Crystal & Symmetry & System & Method & Remark & Result \\
\hline
CMo₅N₇Nb₃ & Pm, monoclinic & neutral Nb-on-Mo antisite defect (site 2 of 5), 32-atom cell, μi = μi(pure element) & GGA-PBEsol & - & formation energy -1.21 eV \\
Ni₃Si₄ & R-3m, rhombohedral & - & OFR2 & - & electronic density of states near the Fermi level (within about 0.2 eV) 0.314 states/eV per atom \\
AlCo₂Mn & Fm-3m, cubic & As at the Al position, sublattice concentration 1/8 & r²SCAN & - & length of lattice vector a 5.667 angstrom; avg. dopant–NN distance (8 neighbors) 2.420 angstrom; volumetric strain based on volume per atom 0.290 % \\
Ba2NbN3 & C2/c & - & DD-PBE0 & - & computed largest eigenvalue gap in the neighborhood of the Fermi level 3.102 eV; computed E_LUMO − E_HOMO 3.102 eV \\
Cu₂InMg & Fm-3m, cubic & (110)-oriented surface, film thickness 6.6 Å & DFT-LDA & doubtful & electronic density of states near the Fermi level (within about 0.2 eV) 0.402 states/eV per atom \\
Cu₅Rh & R32, rhombohedral & (10-10)-oriented surface, film thickness 7.6 Å & HSE & - & electronic density of states near the Fermi level (within about 0.2 eV) 0.273 states/eV per atom \\
Cd3Hg2ZnTe6 & Pm & neutral Te interstitial, 24-atom cell, from the pure elements & PBEsol+D3(BJ) & doubtful: it includes the strain energy of another functional's geometry & formation energy 0.94 eV \\
O₆Ru₂Zn & P4₂/mnm, tetragonal & (001)-oriented surface, film thickness 9.1 Å & HSE & - & electronic density of states near the Fermi level (within about 0.2 eV) 0.094 states/eV per atom \\
Cd₆SeTe₅ & Cm, monoclinic & - & GGA-PBEsol & - & hole effective mass (harmonic mean over directions) 0.159 m0 \\
niobium(II) oxide & Pm-3m, cubic & F at the O position, sublattice concentration 1/12 & WC & - & electronic density of states near the Fermi level (within about 0.4 eV) 0.486 states/eV per atom \\
SSe₃SnTa & Pm, monoclinic & 2D sheet, layer count 1 & rVV10 & - & cleavage energy 0.38 J/m^2 \\
lanthanum orthoniobate & Cmc2₁, orthorhombic & (110)-oriented surface, film thickness 7.6 Å & r²SCAN & - & CBM depth below vacuum 1.96 eV \\
CuPt₇ & Fm-3m, cubic & - & HISS & - & electronic density of states near the Fermi level (within about 0.4 eV) 0.776 states/eV per atom \\
Br₆Tl₂Zr & R-3, rhombohedral & Pb at the Tl position, sublattice concentration 1/8 & DFT-LDA & doubtful: the moment doesn't fit the electron count, so bands are partly filled on this k-mesh & total magnetic moment per cell 0.842 μ_B; maximum spin magnetic moment on a single atom 0.189 μ_B \\
Ru₆V₅Zn & Cmmm, orthorhombic & (010)-oriented surface, film thickness 18.9 Å & SG4 & - & computed E_gap 0.00 eV \\
TlSbO3 & R-3 & neutral O vacancy, 30-atom cell, from the pure elements & TM & doubtful: it includes the strain energy of another functional's geometry & formation energy 3.77 eV \\
Ag₄BiCa₄Sb₃ & Pm, monoclinic & - & r²SCAN & - & mean atomic volume 25.4 Å3/atom \\
LaNiGe2 & Pnma & - & vdW-DF3-opt2 & - & electronic density of states near the Fermi level (within about 0.4 eV) 0.433 states/eV per atom \\
La3Pd & Pnma & (100) surface, 3.6 Å film & HSE & - & electronic density of states near the Fermi level (within about 0.2 eV) 1.509 states/eV per atom \\
As₂BiSb₃Y₆ & P-1, triclinic & Ge at the Sb position (site 2 of 2), sublattice concentration 1/12 & HSEsol & - & electronic density of states near the Fermi level (within about 0.4 eV) 0.124 states/eV per atom \\
Y2TiMnGa2B & Cm & - & GGA-PBEsol & - & mean atomic volume 17.8 Å3/atom \\
Al₃Au₈ & R-3c, rhombohedral & Ge at the Al position (site 3 of 3), sublattice concentration 1/12 & optPBE-vdW & - & electronic density of states near the Fermi level (within about 0.4 eV) 0.221 states/eV per atom \\
AlAs₂Ga₂N & P3m1, trigonal & - & HSE & - & electronic density of states near the Fermi level (within about 0.4 eV) 0.055 states/eV per atom; G_VRH 36.74 GPa; Young's modulus (Voigt–Reuss–Hill average) 96.74 GPa; elastic tensor component C11 125.1 GPa; elastic tensor component C12 75.58 GPa; elastic tensor component C13 48.24 GPa \\
MnReTa₂ & Pmma, orthorhombic & - & r²SCAN & - & formation energy from the elements -0.30 eV/atom \\